Computed values

According to r2SCAN, monoclinic VP4 (C2/c, no. 15) has a mean on site force constant (V) of 209 N/m and a mean on site force constant (P) of 214 N/m.
According to r²SCAN+rVV10, monoclinic C12H8FeMoN2O4 (P2_1/m, no. 11) has a mean on site force constant (N) of 622 N/m, a mean on site force constant (H) of 228 N/m, a mean on site force constant (Fe) of 195 N/m, a mean on site force constant (Mo) of 934 N/m, a mean on site force constant (C) of 792 N/m and a mean on site force constant (O) of 241 N/m.
According to r²SCAN+rVV10, CuHgInTe3 (Cm) has a mean on site force constant (Cu) of 66 N/m, a mean on site force constant (Hg) of 63 N/m, a mean on site force constant (In) of 111 N/m and a mean on site force constant (Te) of 113 N/m.
At the r2SCAN level, KAu2O4 (I41/a) shows a mean on site force constant (K) of 39 N/m, a mean on site force constant (Au) of 488 N/m and a mean on site force constant (O) of 212 N/m.
According to r2SCAN, tetragonal Nb4NiSi (P4/mcc, no. 124) has a mean on site force constant (Nb) of 168 N/m, a mean on site force constant (Ni) of 190 N/m and a mean on site force constant (Si) of 215 N/m.
According to r²SCAN+U, orthorhombic Mg3NiO4 (Cmmm, no. 65) has a mean on site force constant (Mg) of 191 N/m, a mean on site force constant (Ni) of 205 N/m and a mean on site force constant (O) of 197 N/m.
According to r2SCAN, Sc2InS4 (Fd-3m) has a mean on site force constant (Sc) of 112 N/m, a mean on site force constant (In) of 121 N/m and a mean on site force constant (S) of 108 N/m.
At the r2SCAN level, MgP2 (P43212) shows a mean on site force constant (Mg) of 96 N/m and a mean on site force constant (P) of 187 N/m.
According to r2SCAN, Cu2Si2AsP3 (C2) has a mean on site force constant (Cu) of 121 N/m, a mean on site force constant (Si) of 202 N/m, a mean on site force constant (As) of 163 N/m and a mean on site force constant (P) of 186 N/m.
At the r2SCAN level, ZnAl2Se4 (Fd-3m) shows a mean on site force constant (Zn) of 91 N/m, a mean on site force constant (Al) of 120 N/m and a mean on site force constant (Se) of 136 N/m.
According to r2SCAN, monoclinic Li5AlS4 (P2_1/m, no. 11) has a mean on site force constant (Li) of 41 N/m, a mean on site force constant (Al) of 220 N/m and a mean on site force constant (S) of 118 N/m.
According to r²SCAN+rVV10, orthorhombic CsTbCdSe3 (Cmcm, no. 63) has a mean on site force constant (Cs) of 26 N/m, a mean on site force constant (Tb) of 104 N/m, a mean on site force constant (Cd) of 105 N/m and a mean on site force constant (Se) of 94 N/m.